[DFT (r2SCAN)] VIr2Al8 in Immm: energy of formation = -0.63 eV/atom
[DFT (r2SCAN)] ZnMnInS4 in Imma, orthorhombic: energy of formation = -0.84 eV/atom